Calculations on a S atom occupying a N lattice site (S_N) in Ba3NF3 (space group #11) with hybrid DFT (HSE06) yield a (0/+1) CTL above the VBM of 2.26 eV and a (0/+1) CTL below the CBM of 0.01 eV. Calculations on an Yb atom occupying a Mg lattice site (Yb_Mg) in ordered MgSe0.5S0.5 (space group #166) with hybrid DFT (HSE06) yield a (0/+1) CTL above the VBM of 1.29 eV and a (0/+1) CTL below the CBM of 1.61 eV. With hybrid DFT (HSE06), we obtain for a Se atom occupying an As lattice site (Se_As) in Sr2BaAs2 (space group #164) a (0/+1) CTL above the VBM of 1.98 eV and a (0/+1) CTL below the CBM of 0.04 eV. Calculations on a vacancy on the S sublattice (V_S) in DyCsS4 (space group #125) with hybrid DFT (HSE06) (remark: further charges may be stable; 4f levels left out) yield a (-2/0) CTL above the VBM of 1.67 eV and a (-2/0) CTL below the CBM of 0.32 eV. Calculations on a Ni atom occupying an In lattice site (Ni_In) in In2Ba4Te2Se5 (space group #127) with r2SCAN+rVV10 with HSE06 band edges yield a (0/+1) CTL above the VBM of 0.18 eV, a (0/+1) CTL below the CBM of 2.48 eV, a (-1/0) CTL above the VBM of 0.84 eV, a (-1/0) CTL below the CBM of 1.83 eV, a (-2/-1) CTL above the VBM of 2.18 eV and a (-2/-1) CTL below the CBM of 0.48 eV. With r2SCAN+rVV10 with HSE06 band edges, we obtain for a Mg-on-As antisite defect (Mg_As) in MgRbAsI6 (space group #149) (remark: further charges may be stable) a (-1/0) CTL above the VBM of 1.25 eV and a (-1/0) CTL below the CBM of 1.97 eV. With DD-RSH-CAM, we obtain for an Al atom occupying a Zn lattice site (Al_Zn) in PdZnSr2O5 (space group #36) a (0/+1) CTL above the VBM of 1.99 eV and a (0/+1) CTL below the CBM of 0.96 eV. With hybrid DFT (HSE06), we obtain for Al on Zr's site in KCuZrSe3 (space group Cmcm) a (-1/0) CTL above the VBM of 0.00 eV and a (-1/0) CTL below the CBM of 1.01 eV.